Calculated properties

rev-vdW-DF2 predicts that C substituting for N (site 2 of 2) in molybdenum mononitride [P31c] (1 in 16) has an electronic density of states near the Fermi level (within about 0.4 eV) of 0.427 states/eV per atom.
PW91 gives Mn4SbAs3 [P-6m2] an electronic density of states near the Fermi level (within about 0.4 eV) of 0.705 states/eV per atom, a near-EF spin polarization of -16.52 % and a maximum local spin moment of 2.967 Bohr magnetons.
GGA-PBEsol gives Ti5C2N3 [C2/m] an electronic density of states near the Fermi level (within about 0.4 eV) of 0.320 states/eV per atom.
GGA-PBE predicts that a neutral vacant Co site in FeCoB2 [Pmn21] (32-atom cell) has an electronic density of states near the Fermi level (within about 0.4 eV) of 0.649 states/eV per atom, a near-EF spin polarization of -42.58 %, a total spin magnetic moment of the cell of 8.266 Bohr magnetons and a maximum local spin moment of 1.323 Bohr magnetons.
r2SCAN+rVV10 gives a neutral Ge interstitial in Th2SiGe [Pmc21] (32-atom cell) an electronic density of states near the Fermi level (within about 0.4 eV) of 0.595 states/eV per atom.
GGA-PBEsol gives Ti8Al2C3N3 [P3m1] an electronic density of states near the Fermi level (within about 0.4 eV) of 0.437 states/eV per atom.
GGA-PBE predicts that Ru substituting for Co in Co3PdSi4 [R3] (1 in 12) has an electronic density of states near the Fermi level (within about 0.4 eV) of 0.326 states/eV per atom.
r²SCAN predicts that Mg substituting for Ti (site 1 of 3) in Ti5Al2C3 [R-3m] (1 in 20) has an electronic density of states near the Fermi level (within about 0.4 eV) of 0.295 states/eV per atom.
r²SCAN gives a neutral vacant Ta site (site 1 of 4) in Sc5Ta5Ge6 [Pm] (32-atom cell) an electronic density of states near the Fermi level (within about 0.4 eV) of 0.565 states/eV per atom.
GGA-PBE predicts that a neutral Li-on-In antisite defect (next to 4 Ag, 3 In and 7 Li) in Li2AgIn2 [R3m] (35-atom cell) has an electronic density of states near the Fermi level (within about 0.4 eV) of 0.251 states/eV per atom.
GGA-PBEsol predicts that a neutral V vacancy in VTaC2 [P4/mmm] (32-atom cell) has an electronic density of states near the Fermi level (within about 0.4 eV) of 0.447 states/eV per atom.
revTPSS predicts that CsCl-type MgAg (remark: doubtful: the average over energy may be far from the value at the Fermi level itself, and can even change the other way) has an electronic density of states near the Fermi level (within about 0.4 eV) of 0.292 states/eV per atom.
GGA-PBE gives a neutral Ti-on-Mo antisite defect in TiMoN2 [P63/mmc] (32-atom cell) an electronic density of states near the Fermi level (within about 0.4 eV) of 0.555 states/eV per atom.
LDA gives TaNbCN [P3m1] an electronic density of states near the Fermi level (within about 0.4 eV) of 0.372 states/eV per atom.
r2SCAN+rVV10 predicts that Al substituting for Co in CoCuSi2 [Pmc21] (1 in 8) has an electronic density of states near the Fermi level (within about 0.4 eV) of 0.341 states/eV per atom.
AM05 gives a neutral Ti vacancy in C54 TiSi2 [Fddd] (36-atom cell) an electronic density of states near the Fermi level (within about 0.4 eV) of 0.409 states/eV per atom.